Simulation summary

O_i in an m-HfO2(010) stack between TiN(001) electrodes with 7.5 O/nm² in excess, in m-HfO2, 5.5 Å from the electrode surface plane at interface 1, areal density 9.4×10¹³ cm⁻²; LAK (remark: one site in one model); formal charge state of the defect at the electrode's E_F: -2 e; electron transfer to the electrode from the defect (QTAIM/Bader), number of electrons: -0.73; Bader effective charge of the O atom (negative = electrons gained): -1.34 e
N on O's site in a stack of monoclinic HfO2(010) between Mo(110) electrodes, 7.1 Å from the electrode's outer plane at interface 1, in the monoclinic HfO2, at a site bonded to 3 Hf, 9.4×10¹³ per cm²; DFT-r2SCAN (remark: one site in one model); formal charge state of the defect at the electrode's E_F: -1 e; electron transfer to the electrode from the defect (QTAIM/Bader), number of electrons: -0.24; Bader effective charge of the N atom (negative = electrons gained): -1.66 e; length of the shortest bond formed by the N atom, with Hf: 1.960 Å
substitutional F_O in an a-HfO2/a-SiO2 stack between TiN(001) electrodes with an O excess of 1.7 nm⁻², 7.5 Å from the electrode's outer plane at interface 1 (with the amorphous HfO2), in the amorphous HfO2, at a site bonded to 3 Hf, 8.6×10¹³ per cm²; DFT-r2SCAN (remark: one site in one model); formal charge state of the defect at the electrode's E_F: 1 e; electron transfer to the electrode from the defect (QTAIM/Bader), number of electrons: 0.41; Bader effective charge of the F atom (negative = electrons gained): -0.81 e; length of the shortest bond formed by the F atom, with Hf: 2.120 Å